(111)-oriented germanium in which every top surface atom carries one H atom, etch step (*Ge)3GeCl + Cl2(g) → (*Ge)2GeCl2 + *GeCl (Cl2 breaking the Ge-Ge back bond), in-plane cell area of 1.25 nm² by HSE06-D3(BJ)//r²SCAN+rVV10 (remark: its k-points omit Γ, so the gap may be too wide) → calculated thin-slab energy gap before the reaction step, taking surface states into account 1.82 eV, slab HOMO energy vs. vacuum before the reaction step -5.17 eV, vacuum-referenced lowest unoccupied eigenvalue of the slab prior to the step -3.35 eV
α-cristobalite SiO2(101) with 4.9 single silanols per nm², reaction O-H* + TiCp(NMe2)3 → O-Ti(C5H5)(NMe2)2* + HNMe2 (first ligand exchange), 1.63 nm² cell by HSE06-D3(BJ)//r²SCAN+rVV10 → calculated E_LUMO − E_HOMO of the thin slab before the step (surface states counted) 7.75 eV, slab HOMO energy vs. vacuum before reaction -9.20 eV, lowest unoccupied eigenvalue of the slab prior to the step (E_vac = 0) -1.44 eV, calculated thin-slab band gap with surface states for the product surface after any gaseous product has desorbed 4.12 eV, slab HOMO energy vs. vacuum after reaction (any gas-phase product removed) -5.70 eV, slab LUMO energy relative to vacuum after the reaction step (any gaseous product removed) -1.57 eV
Si(100)-(2×1), with one Cl on each dimer atom, etch step Cl2(g) → Cl (on a further Si) + Cl (on a further Si and its neighbour Si), with the surface's Si-Si parted (the first reaction of Cl2 near the C-Si dimer bond of (*Si)2(*SiCl)CCl; C in place of the reacting Si atom), 1.18 nm² cell by HSE06-D3(BJ)//r²SCAN+rVV10 (remark: its k-points omit Γ, so the gap may be too wide) → calculated thin-slab energy gap before the reaction step, taking surface states into account 1.91 eV, slab HOMO energy vs. vacuum before the reaction step -6.53 eV, vacuum-referenced lowest unoccupied eigenvalue of the slab prior to the step -4.62 eV, calculated gap between the highest occupied and lowest unoccupied levels of the thin slab at the TS, including surface states 1.01 eV, calculated E_gap (thin slab, incl. surface states, products adsorbed) 1.80 eV
β-Si3N4(0001) with 6.0 NH2 and 6.0 NH per nm², reaction N-AlEt2* + NH3 + NH3 → N-AlEt(NH2)* + C2H6 + NH3 (co-reactant's ligand exchange; following N-H* + AlEt3 → N-AlEt2* + C2H6; the grafted Al is bonded to one N and two NH2 of the surface), 1.50 nm² cell by HSE06-D3(BJ)//r²SCAN+rVV10 → calculated E_LUMO − E_HOMO of the thin slab before the step (surface states counted) 4.40 eV, slab HOMO energy vs. vacuum before reaction -5.27 eV, lowest unoccupied eigenvalue of the slab prior to the step (E_vac = 0) -0.87 eV, calculated gap between the highest occupied and lowest unoccupied levels of the thin slab at the transition state (surface states included) 4.04 eV, calculated thin-slab band gap with surface states for the product surface after any gaseous product has desorbed 4.19 eV, slab HOMO energy vs. vacuum after reaction (any gas-phase product removed) -5.07 eV